tetragonal Y4Au3Zn intermetallic [P4/mmm, no. 123] by HSE06 (remark: doubtful: it includes the strain energy of another functional's geometry) → ΔE_f -0.78 eV/atom
tetragonal strontium indium gold nitride Sr4In3AuN4 [I4mm, no. 107] by r2SCAN → atomic volume 20.1 Å^3/atom
tetragonal CeCr2CSi2 [P4/mmm, no. 123], neutral Si_C, 24-atom cell by PBEsol → average outward relaxation of the first-neighbor shell around the defect 0.172 Å, largest atomic shift in the host crystal 0.172 Å
Ba3Mg2As4 [C2/m] by r2SCAN → ΔE_f -1.21 eV/atom
triclinic iridium rhodium phosphide Ir3RhP8 [P1, no. 1] by SevenNet-l3i5 (machine-learned potential) → ΔE_f -0.73 eV/atom
Zr2CoSi2 [C2/m], (001) surface, 8.2 Å film by r²SCAN+rVV10 → electronic DOS in a window of about ±0.2 eV centered on the Fermi energy 0.792 states/eV per atom
orthorhombic Sc2MnRh3 intermetallic [Cmmm, no. 65], (010)-oriented surface, 6.6 Å film by PBEsol → average nearest-neighbor distance ⟨d_NN⟩ 2.613 Å, slab thickness between the outermost nuclei 4.424 Å, separation of the closest pair of atoms 2.520 Å
monoclinic potassium nickel palladium telluride K4NiPdTe4 [C2/m, no. 12] by HSE06 (remark: doubtful: it includes the strain energy of another functional's geometry) → alloy formation enthalpy from the Immm parent compounds K2PdTe2 and K2NiTe2 -2.095 meV per atom
VGaO3 [Cmcm], (010) surface, 6.0 Å film by PBEsol (remark: not the ground state) → WF 3.79 eV
orthorhombic zirconium aluminum silicide Zr2AlSi2 [Immm, no. 71] by r2SCAN → atomic volume 17.2 Å^3/atom
cubic platinum bismuth selenide PtBiSe [P213, no. 198] by r²SCAN+SOC (remark: doubtful: it includes the strain energy of another functional's geometry) → ΔE_f -0.32 eV/atom
monoclinic BaAg2SiS2Te2 [C2, no. 5], (100)-oriented surface, 10.7 Å film by HSE06 → calculated minimum direct band gap 2.407 eV
MgNi2P2 [I4/mmm] by PBEsol+DMFT → long-time d-shell moment in the paramagnet (maximum over sites) 0.049 Bohr magnetons, largest instantaneous d-electron local moment 0.954 Bohr magnetons
monoclinic Hf3Zr2S6Te4 [Cm, no. 8], atomically thin sheet, 2 layers by HSE06+D3(BJ) → electronic DOS in a window of about ±0.2 eV centered on the Fermi energy 0.102 states/eV per atom
triclinic indium aluminum selenide InAlSe2 [P-1, no. 2], (010)-oriented surface, 10.1 Å film by HSE06 → calculated bandgap 1.60 eV
orthorhombic TaCo intermetallic [Cmcm, no. 63], (010)-oriented surface, 4.1 Å film by r²SCAN+rVV10 → electronic DOS in a window of about ±0.2 eV centered on the Fermi energy 1.346 states/eV per atom
Mg2RhIn3 [Pmma], neutral Mg vacancy (10-fold site), 24-atom cell by r²SCAN+D3(BJ)-ATM → electronic DOS in a window of about ±0.4 eV centered on the Fermi energy 0.388 states/eV per atom
orthorhombic SrPdAg intermetallic [Imma, no. 74] by PET-OMat-S (machine-learned potential) → atomic volume 22.4 Å^3/atom
Hg3Zn2Se5 [Cm], Ag substituting for Hg (site 2 of 3), 1 in 9 by r2SCAN (remark: doubtful: the moment doesn't fit the electron count, so bands are partly filled on this k-mesh) → calculated E_LUMO − E_HOMO 0.000 eV
monoclinic In2Ga3N3As2 [Cm, no. 8] by LDA → electronic DOS in a window of about ±0.2 eV centered on the Fermi energy 0.082 states/eV per atom
tetragonal Pt6PdAl intermetallic [P4/mmm, no. 123], Ni_Pd, 1 in 4 by PBEsol → electronic DOS in a window of about ±0.4 eV centered on the Fermi energy 0.987 states/eV per atom
rhombohedral lithium tin bromide LiSnBr3 [R3c, no. 161] by PBEsol → atomic volume 28.3 Å^3/atom
MgPtPdAg [Pmmm], neutral Pt-on-Ag antisite, 32-atom cell, from the pure elements by PBEsol → formation energy E_f -0.19 eV
YZnPS [R-3m] by LDA (remark: doubtful: it includes the strain energy of another functional's geometry) → ΔE_f -1.22 eV/atom